Calculated properties

According to PBEsol, Ag4CuAuNb2Te8 (I-4m2) has an enthalpy of formation of -0.21 eV atom⁻¹.
At the PET-OMat-S (machine-learned potential) level, CuScSe2 (P3m1) shows a second-order elastic constant C44 of 25.74 GPa, a Poisson's ratio (Voigt–Reuss–Hill average) of 0.317, a longitudinal sound velocity v_l (polycrystalline) of 4.588 km/s, a transverse wave speed c_T in a polycrystalline solid of 2.374 km/s and a θ_D from the mean sound velocity of 285.6 K.
At the HSE06 level, monoclinic MgCdHg4Se2Te4 (#5) shows an electron band mass of 0.32 mₑ.
At the PET-OMat-S (machine-learned potential) level, rhombohedral Zr2V3Cr (#166) shows a second-order elastic constant C44 of 20.61 GPa, a Poisson's ratio (Voigt–Reuss–Hill average) of 0.397, a longitudinal sound velocity v_l (polycrystalline) of 5.039 km/s, a transverse wave speed c_T in a polycrystalline solid of 2.084 km/s and a θ_D from the mean sound velocity of 277.4 K.
At the r2SCAN level, orthorhombic MgSnPAs (#24) shows a harmonic average of the effective mass of holes over crystal directions of 0.268 mₑ.
According to PET-OMAD-S (machine-learned potential), LaPdSi2 (Cmcm) has a wavenumber of the lowest-lying optical phonon at the Brillouin zone centre (negative if imaginary) of 65.45 1/cm.
According to HSE06, monoclinic MgMn2HgSTe3 (#6) (remark: not the ground state) has a maximum atom-resolved spin moment of 4.512 Bohr magnetons.
According to PBEsol, tetragonal bismuth oxyselenide (Bi2O2Se) (#139) (shear strain of +1.5% between the [001] and [100] directions) has an E_strain of 0.251 meV per atom and a shear stress component of 0.297 GPa.
According to MS-PBEl, cubic Ba2NbMoO6 (#225) (pressure: 20 GPa) (remark: not the ground state) has a mean density of states in a window of roughly ±0.2 eV centred on E_F of 0.350 states/eV per atom, a near-E_F spin polarization of 22.85 % and a maximum atom-resolved spin moment of 0.374 Bohr magnetons.
At the PBEsol level, Pb3Zn3S2Se4 (P3m1) (remark: doubtful) shows an average high-frequency dielectric constant of 8.705 and a direction-averaged n(0) of 2.950.
According to PET-OMat-S (machine-learned potential), tetragonal Hf8NiCo3 (#123) has an atomic volume of 17.8 A^3/atom.
According to PBEsol, rhombohedral KIn2TiCl6 (#146) has a mean density of states in a window of roughly ±0.2 eV centred on E_F of 0.695 states/eV per atom, a near-E_F spin polarization of 100 % and a maximum atom-resolved spin moment of 0.870 Bohr magnetons.
According to PBEsol+DMFT, tetragonal Co3Al4 (#139) (under biaxial strain of +1.5% in the (001) plane) has a maximum PM-phase persistent d-shell moment of 0.539 Bohr magnetons, a max. d-shell μ_inst of 1.425 Bohr magnetons and a mass enhancement m*/m of 2.057.
At the r2SCAN level, rhombohedral HfTi2Cr2N5 (#160) (-3.6% equibiaxial strain in (10-10), other strain components zero) (remark: doubtful) shows an E_strain of 55.95 meV per atom.
According to HSE06, monoclinic TaWTi2C4 (#12) has an atomic volume of 10.3 A^3/atom.
At the PBEsol level, tetragonal Ta4BC (#127) shows a wavenumber of the lowest-lying optical phonon at the Brillouin zone centre (negative if imaginary) of 31.79 1/cm.
According to PET-MAD-S 1.6 (machine-learned potential), PtSeS (Pm) (Pm order with 50% unlike pairs) (remark: doubtful: it includes the strain energy of another functional's geometry) has an enthalpy of formation of -0.46 eV atom⁻¹.
According to PBEsol, PtPd3Ni2Si3 (Amm2) has an enthalpy of formation of -0.71 eV atom⁻¹.
According to PBEsol, cubic ZrMn4In (#216) (parallel spin configuration) has a magnetization M of 0.36 μ_B/atom.
According to r2SCAN, monoclinic Ag5Ni3 (#10) has a mean density of states in a window of roughly ±0.2 eV centred on E_F of 0.682 states/eV per atom, a shear modulus (VRH average) of 37.27 GPa, an E_VRH of 102.2 GPa, a Poisson's ratio (Voigt–Reuss–Hill average) of 0.371, a longitudinal sound velocity v_l (polycrystalline) of 4.236 km/s and a transverse wave speed c_T in a polycrystalline solid of 1.917 km/s.
According to r2SCAN, rhombohedral CuTiNS (#166) (pressure: 4 GPa) has an atomic volume of 12.4 A^3/atom.
At the HISS level, triclinic C3H5N9 (#2) shows a calculated bandgap energy of 5.18 eV.
According to AM05, tetragonal ScNbMnFe (#131) has a magnetization M of 0.12 μ_B/atom.
According to WC, Pd4Ag2AlZn (P4/mmm) has a mean density of states in a window of roughly ±0.2 eV centred on E_F of 0.271 states/eV per atom.